First-principles data

NiRh4Ir (C2/c) / DFT-r2SCAN / N(E$_{F}$) including spin-orbit coupling 1.25 per eV per atom / cohesive energy per atom with spin-orbit coupling (SOC) 5.31 eV per atom